Calculated properties

Hf3ZrV8 (space group P3m1, no. 156) by r2SCAN -> Fermi-level DOS including spin-orbit effects 1.30 per eV per atom, cohesive energy including spin-orbit coupling 5.03 eV/atom